Computed values

Q: What does r2SCAN+rVV10 give for the reaction N-Ta(NH2)2(NMe2)2* + NH3 → N-Ta(NH2)3(NMe2)* + HNMe2 (co-reactant's ligand exchange; following N-H* + Ta(NMe2)5 → N-Ta(NMe2)4* + HNMe2 and then N-Ta(NMe2)4* + NH3 → N-Ta(NH2)(NMe2)3* + HNMe2 and then N-Ta(NH2)(NMe2)3* + NH3 → N-Ta(NH2)2(NMe2)2* + HNMe2; the grafted Ta is bonded to one NH of the surface) on β-Si3N4(0001) with 6.0 NH2 and 6.0 NH per nm² (1.50 nm² cell) (remark: this method missed its lab check on barriers)?
A: The energy barrier relative to the adsorbed reactants is 0.84 eV, the saddle-point energy relative to the reactant asymptote is 0.39 eV and the activation barrier for the reverse reaction, starting from the adsorbed products is 0.28 eV.